Task: estimate the r²SCAN result for Mn3TaHf2 (P63/mmc).
Answer: log moment slope with log volume 1.85 and hydrostatic bulk modulus 106 GPa

Task: estimate the r²SCAN result for YTa2Fe2 (I4/mmm).
Answer: log moment slope with log volume 6.95 and hydrostatic bulk modulus 120 GPa

Task: estimate the r²SCAN result for GaCoMn2N (C2/m).
Answer: log moment slope with log volume 0.97 and hydrostatic bulk modulus 135 GPa

Task: estimate the r²SCAN result for Ni4MnSc (F-43m).
Answer: log moment slope with log volume 0.50 and hydrostatic bulk modulus 163 GPa

Q: What does r²SCAN give for ZrMgY2 (P4/mmm)?
A: The log moment slope with log volume is 3.33 and the hydrostatic bulk modulus is 46.6 GPa.

Task: estimate the r²SCAN result for Ag3Ca2F8 (C2/m).
Answer: log moment slope with log volume 0.18 and hydrostatic bulk modulus 65.0 GPa

Q: What does r²SCAN give for LaMn2AsN2 (P21/m)?
A: The log moment slope with log volume is 0.48 and the hydrostatic bulk modulus is 81.7 GPa.

Task: estimate the r²SCAN result for GaRu4V3 (Pmmm).
Answer: log moment slope with log volume 5.14 and hydrostatic bulk modulus 251 GPa